Computed values

Calculations on Hf6PtAl2 in P-62m (-0.8% uniaxial strain along [1-100]) with rev-vdW-DF2 yield a density of states within about 0.2 eV of the Fermi energy of 0.886 states/eV per atom. Calculations on a sheet of InSe (+0.8% uniaxial strain along a shortest lattice vector) with r2SCAN yield an electron effective mass m* of 0.19 mₑ. With HSE06, we obtain for Ta6Pd7 in R-3m, #166 a cell volume per atom of 16.2 Å³ per atom. With PET-MAD-S 1.6 (machine-learned potential), we obtain for HgAt in Fm-3m, #225 (remark: doubtful: the cell is unstable against strain in DFT) an elastic stiffness c11 of 8.76 GPa, an elastic stiffness c12 of 25.78 GPa and an elastic stiffness c44 of 1.37 GPa. With SevenNet-0 (machine-learned potential), we obtain for PbZrO3 in R-3, #148 (+1% axial strain in the [0001] direction) an E_strain of 0.069 meV per atom and a uniaxial stress σ (positive in tension) of 0.099 GPa. With rVV10, we obtain for C6H12N2S4 in P-1 (remark: without LO-TO splitting) a highest Γ-point phonon frequency of 3122 cm-1. Calculations on YLuZr6Cu4 in I4mm, #107 with r2SCAN yield a cell volume per atom of 20.2 Å³ per atom. Calculations on Rh4CuAl3 in Pmmm (at 4.5 GPa) with PET-OMAD-S (machine-learned potential) yield a cell volume per atom of 12.6 Å³ per atom.